DFT results

Formula & Space group & System & Functional & Remark & Result \\
\hline
amorphous SiO2 & - & reaction Si-O + HF → Si-F + H-O of one molecule with one Si-O bond, at one 1.62 Å bond picked for a low transition state, with the attacked Si bonded to 4 O, and the leaving O to 2 Si at an angle of 128° to the bond, in the product & r²SCAN+rVV10 & a learned potential made the glass & atoms-in-molecules (AIM) charge on the Si undergoing attack 3.27 e; net Bader charge on the departing O -1.50 e; net atomic charge of the molecule's F from Bader analysis -0.84 e; Bader charge on the transferred H atom 0.69 e \\
H-covered Si(001)-2×1, with one As atom in the nearest like top site that isn't bonded to the site & - & reaction H* + H* → H2(g) (recombinative desorption) at the two atoms of one dimer (Si-H and Si-H), no H on As, 2.36 nm² cell & HSE06-D3(BJ)//r²SCAN+rVV10 & not checked against measurements & reaction energy with products at infinite separation 2.18 eV; reaction energy, final state = products on the surface before desorption 2.10 eV; ΔE$_{des}$ of the gaseous product 0.08 eV \\
diamond cubic Si & #227 & manganese on a lattice site (Mn$_{\mathrm{Si}}$), charge q = 0, 2S = 3 & HSE06 & rough, as its electronic state depends on the k-points & on-site force constant of Mn along the softest direction 6.7 eV/Å²; intermediate principal on-site spring constant k$_{mid}$ of manganese 6.8 eV/Å²; maximum principal value of the onsite force-constant tensor Φ$_{ii}$ of the manganese atom 10.8 eV/Å² \\
bare α-Al2O3(0001) & - & ordered monolayer of the thiol C6HF5S (R-SH → RS* + H*, R = pentafluorophenyl, H* on a surface anion) & optB88-vdW on rev-vdW-DF2 geometries & not checked against measurements; a small difference, which magnifies errors; at one density or more, a surface atom has sunk, which raises the work function, and another form may be as low & energy change per molecule added on taking the packing density from 2.04 to 2.56 per nm² (negative if energy is released) -1.8 eV \\
hydroxylated m-HfO$_{2}$($\bar{1}$11) with terminal and bridging OH coverages of 2.3 and 2.3 nm⁻² & - & F atom (in F5W; bonded to W, and to Hf of the surface; F-W 2.11 Å, F-surface Hf 2.09 Å) of the adsorbed product of the step O-H* + WF6 → O-WF5* + HF, surface concentration Γ = 0.76 nm⁻² & PBEsol ΔSCF on r²SCAN+rVV10 geometries & not checked against measurements; the product may have lower forms & F 1s binding energy shift relative to F bonded to W in gas-phase WF$_{6}$ -3.08 eV \\
Ti(cyclo[CCHCHCHCH]) adsorbed on Si/Ti-terminated C54-TiSi2(131) (axes a < b < c) & - & - & optB88-vdW//rev-vdW-DF2 & the same calculation in rev-vdW-DF2 missed its lab check & formation energy relative to Ti(s), CH$_{4}$(g) and H$_{2}$(g) 4.02 eV \\
otherwise clean Si(001)-2×1 & - & reaction H* + Br* → HBr(g) (recombinative desorption) at neighbouring atoms of two dimers in one row (Si-H and Ge-Br), 2.36 nm² cell & r²SCAN+rVV10 & a state with two lone dangling bonds may have a lower, spin-polarized form & zero-point energy correction to the reaction energy to the separated products -0.09 eV \\
gas-phase reaction HfCpCl3 + HOSiH2OSiH2OH → Hf(OSiH2OSiH2OH)CpCl2 + HCl & - & second reactant: a molecular model of a pair of neighbouring silanols; surface modeled: silica & ωB97X-D3(BJ) & - & Hf–Cl bond distance (reacting bond, first reactant) 2.35 Å; Mayer bond order in reactant 1 of the Hf–Cl bond involved in the reaction 1.10; Hirshfeld partial charge on the Hf atom of the first reactant 0.56 e; H-O distance (shorter reacting bond in the second reactant) 0.96 Å; H-O Mayer bond order (shorter reacting bond in the second reactant) 0.94; H-O distance (longer reacting bond in the second reactant) 0.97 Å \\
single F-for-O substitution in an amorphous oxide with cation composition In:Ga:Zn = 3:1:1 & - & at an O site with original In–O bond lengths of 2.12, 2.24, 2.34 and 2.37 Å & DD-PBE0 & a learned potential made the glass; not checked against measurements; one site in one model; a lower form of another sort isn't counted & incorporation energy of ½F$_{2}$ into the O vacancy (initial charge 0, final charge +1, Fermi energy at the CBM, negative if exothermic) -4.28 eV; incorporation energy of ½F$_{2}$ into the O vacancy (initial charge +2, final charge +1, Fermi energy at the CBM, negative if exothermic) -3.92 eV \\
alpha-W & - & chromium on a lattice site (Cr$_{\mathrm{W}}$) & r2SCAN & the same calculation in PBEsol missed its lab check & relaxation volume -3.8 Å³; dE_f/dε for biaxial strain in the (110) plane, tension positive 90 meV/%; strain coefficient of the formation energy for uniaxial stress along [100], tension positive 35 meV/% \\
clean amorphous InGaZnO$_{4}$ surface & - & reaction H2O → OH* + H* (dissociative adsorption), periodic cell with a 1.16 nm² cross section & RPBE//r²SCAN+rVV10 & r2SCAN+rVV10 missed its lab check on barriers; one patch of a glass that a learned potential made & activation energy from the adsorbed state 0.08 eV; energy of the activated complex with the isolated reactants taken as zero -0.79 eV; reverse barrier height 0.10 eV \\
reaction cyclo[C(CH3)(O)CHCHCHCHCH]* → PhMe* + O* on Mo(110) & - & - & harmonic transition-state theory on r²SCAN+rVV10//rev-vdW-DF2 & the same calculation in rev-vdW-DF2 missed its lab check on barriers & 200 °C forward rate constant, log10(k/s⁻¹) 11.9; 300 °C forward rate constant, log10(k/s⁻¹) 12.2; 400 °C forward rate constant, log10(k/s⁻¹) 12.4; log₁₀(k_−1/s⁻¹), reverse step, per site with θ = 1 for each reacting adsorbate, T = 300 °C -5.0 \\
amorphous Si3N4 with 4.3 NH2 and 4.3 NH per nm² & - & reaction [C11H19O2]* + MoCl5 → Cl* + [C11H19O2]MoCl4 at a full inhibitor layer of 2,2,6,6-tetramethyl-3,5-heptanedione (enol) (bound by Hthd + NH2* → C11H19O2* + NH3; 1.7 per nm²), less one molecule per cell,, 1.16 nm² cell & r²SCAN+rVV10 & not checked against measurements; its edge-sharing tetrahedra may be unusually reactive; its electronic state is in doubt; one patch of a glass that a learned potential made; the reference layer relaxed to a lower form; the slab has a lower form & energy change of reaction from isolated reactants to adsorbed products -0.36 eV \\
CoSi & #198 & suspended (100)-oriented film, 1.75 nm in thickness,, 32 layers of atoms, each face ending in cobalt and silicon, cut 0.87 Å above the Co/Si layer beneath & PBEsol on rescaled r²SCAN geometries & not checked against measurements & E − E$_{bulk}$ per atom at 0 K 0.172 eV atom⁻¹; excess energy normalized by the nominal surface area at 0 K 2.30 J m⁻² \\
dissociative electron ionisation of an isolated RhOCl$_{2}$ molecule giving neutral RhOCl, Cl⁺ and 2 outgoing electrons & - & - & B2GP-PLYP-D3(BJ)//ωB97X-D3(BJ) & not checked against measurements & reaction threshold energy from thermochemistry at 0 K 15.86 eV \\
polar orthorhombic HfO$_{2}$ containing Sn on 3.12% of cation sites and uncompensated V_O on 3.12% of O sites & - & all stresses relaxed to zero, one SQS model Hf$_{31}$SnO$_{62}$, homogeneous (not domain-wall) switching with polar and spacer layers swapped & r²SCAN+rVV10 & - & anion switching displacement relative to the cations (mean) 0.532 Å; effective anion charge averaged over the switching path -2.00 e \\
H$_{2}$O on unpassivated TiC(100) & - & undissociated, 0.82 molecules/nm² & r²SCAN+rVV10 & - & shortest O(adsorbate)-Ti(surface) bond length 2.29 Å; largest O-H bond length change upon adsorption 0.007 Å \\
CdTe & #216 & Cu_Cd at the (111) intrinsic stacking fault, defect charge of -1 & PBEsol on r²SCAN geometries & not checked against measurements & dopant segregation energy at the site closest to the fault plane, taken from the side of the polar fault with the lower dopant energy, negative values meaning segregation is favored 0.040 eV; minimum segregation energy over sites near the planar fault, for the side of the polar fault on which the defect has the lower energy, negative if bound to the fault 0.022 eV \\
Si-terminated NiSi(011) surface, MnP structure type, atomically flat and clean & - & termination whose next layer down is (Ni) at a depth of 0.78 Å, minimal surface unit cell & r2SCAN & - & relaxation of the surface layer spacing d$_{12}$ (positive if it expands) -1.6 % \\
amorphous In-Ga-Zn oxide (In:Ga:Zn = 4:2:3) & - & In atom (bonded to 5 O; 3.77 Å from the defect) at an O vacancy (charge 0; the missing O was bonded to 3 In and 1 Zn; nearest metals In at 1.7 Å, In at 2.1 Å, Zn at 2.4 Å, In at 2.7 Å and Zn at 3.1 Å) & r2SCAN & such values missed their lab check, which had only other elements; a learned potential made the glass; it may ionize in a larger cell; the sign means little, as η is near 1 & ¹¹⁵In nuclear quadrupole coupling constant (C_Q) 165 MHz; asymmetry parameter of the nuclear quadrupole interaction 0.93 \\
cleavage of the Ga–P bond by aqueous OH⁻ in the Ga(OH)$_{2}$(H$_{2}$O)-PH$_{2}$ cluster model of GaP & - & 4 further explicit waters, etchant at 1 mol/L, an alternative to the lowest path found, hydrolysis & LC-ωPBE-D3(BJ)/SMD//B3LYP-D4 & this method missed its lab check; the metal has fewer neighbors than in many solids, so may react far more easily than its film; the metal may hold too few waters; ωB97M-V's barriers on metals are below measured ones & maximum Gibbs energy rise from the reactants or any minimum to a later transition state at 25 °C 89.4 kJ mol⁻¹ \\
bixbyite In$_{2}$O$_{3}$ & - & fluorine-germanium pair (F$_{\mathrm{i}}$–Ge$_{\mathrm{In}}$), charge state 0, at the In site with 6 O neighbors at 2.18 Å & r2SCAN & - & net atomic charge from Bader analysis for one O atom 0.8 Å from the center of the defect -1.29 e; net atomic charge from Bader analysis for one In atom 2.0 Å from the center of the defect 1.99 e; net atomic charge from Bader analysis for one O atom 2.3 Å from the center of the defect -1.29 e; net atomic charge from Bader analysis for one In atom 2.4 Å from the center of the defect 2.00 e; mean QTAIM charge q(O) of 2 atoms 2.7 Å from the centre of the defect -1.29 e; net atomic charge from Bader analysis for one O atom 2.8 Å from the center of the defect -1.28 e \\
α-quartz GeO$_{2}$ & - & germanium vacancy defect (v$_{\mathrm{Ge}}$), charge -4, atom: O with 2 Ge at 1.75 to 1.92 Å, part of the defect & r2SCAN & - & O Bader charge q (ground state) -1.24 e; Δq$_{Bader}$(O) relative to the pristine bulk 0.02 e \\
ZnTe & #216 & intrinsic stacking fault (ISF) on (111), ε$_{⊥}$ = −3% (tension positive), energies as enthalpies at the resulting constant normal stress & r2SCAN & - & expansion normal to the fault plane 0.05 Å; potential energy offset for electrons across the fault, cation-face side minus anion-face side -0.024 eV \\
CuAu-ordered GaAlAs2 & P-4m2 & Bi on Al's site, an ordered alloy, with the pure elements as reservoirs & HSE06 & not checked against measurements & defect formation energy E^f for a mid-gap Fermi level 2.94 eV; favoured charge state with the Fermi energy at the middle of the band gap 1 e; formation energy (charge +2, Fermi level at VBM) 1.55 eV; formation energy (charge +1, Fermi level at VBM) 2.02 eV; formation energy (charge 0, Fermi level at VBM) 3.00 eV \\
the reaction Mo(NH2)Br4* → Mo(HBr)(NH)Br3* on Mo/N-terminated β-Mo2N(001) & - & - & rev-vdW-DF2 & - & d$_{TS}$(N-H), breaking bond 1.73 Å; Br-H separation at the saddle point for the nascent bond 1.53 Å; magnitude of the TS imaginary frequency with the slab atoms held fixed 219 cm-1; net adsorbate charge at the transition state from Bader analysis -1.21 e; zero-point energy correction to the forward activation energy -0.22 eV \\
rutile TiO$_{2}$ supercell (16 formula units) with 1 Ba and 2 Ta substituting for Ti atoms & - & most stable ordering identified (P1), optimized at zero stress, undistorted rutile axes labeled so that a ≤ b & PBEsol & not checked against measurements; the rutile cell is partly reconstructed; the rutile cell can't hold a distortion that may lower it; the cell is polar, so this may be a frozen ferroelectric's response; undoped rutile TiO2 comes out much too soft; includes local shifts around the defects & polarization P from ionic displacements and formal charges 28.5 μC cm⁻² \\
H$_{2}$* → 2 H* on Ir(111) & - & - & rev-vdW-DF2 & this method missed its lab check; a stray imaginary mode, so a lower structure may lie near; the saddle is mainly another motion than the bond's breaking & intrinsic activation energy of the surface step, from the adsorbed reactant 0.06 eV; transition-state energy relative to the gas-phase reactant 0.01 eV \\
gaseous acetonitrile (MeCN) & - & C atom (bonded to 3 H and C), molecule in vacuo & RPBE ΔSCF on r²SCAN+rVV10 geometries & - & E$_{B}$(C 1s) (E$_{vac}$ = 0, calibrated to one experimental line) 292.69 eV; shift in C 1s core ionisation energy relative to carbon attached to 4 H in CH$_{4}$ gas 1.85 eV \\
the aqueous cleavage of the Si-N bond of Si(NH2)(OH)2-NH2 (a cluster model of silicon nitride) by acid hydrolysis with H3O⁺ & - & 3 further explicit waters, etchant at 1 mol/L, associative path & ωB97M-V/C-PCM//B3LYP-D4 & this method missed its lab check; the change with temperature is unreliable; ωB97M-V's Si-N barriers are far below those from measured etch rates & log10(k$_{Eyring}$/s⁻¹) per bond at 80 °C with 1 mol/L etchant 8.9; log10(k$_{Eyring}$/s⁻¹) per bond at 160 °C with 1 mol/L etchant 9.5 \\
single Ag atom on free-standing graphene with a single C vacancy (biaxial tension, 2%) & - & transition state for permeation through the layer & r²SCAN+rVV10 & - & magnitude of z relative to the sheet midplane 0.00 Å; Bader charge of Ag 0.57 e; Hirshfeld magnetic moment of Ag 0.09 μ_B; net spin magnetization 1 μ_B; d$_{min}$(Ag–C) 1.86 Å; structural deformation energy of the sheet 2.31 eV \\
amorphous 1:3:6 indium-gallium-zinc oxide & - & O atom (bonded to 1 In, 1 Ga and 1 Zn; 3.63 Å from the defect) at an O vacancy (charge +2; the missing O was bonded to 1 In and 2 Zn; nearest metals In at 2.1 Å, Zn at 2.3 Å, Zn at 3.0 Å, Ga at 3.3 Å and Zn at 3.4 Å) & r2SCAN & such values missed their lab check; a learned potential made the glass; the sign means little, as η is near 1 & ¹⁷O quadrupolar coupling constant C_Q -4.39 MHz; asymmetry parameter of the nuclear quadrupole interaction 0.91 \\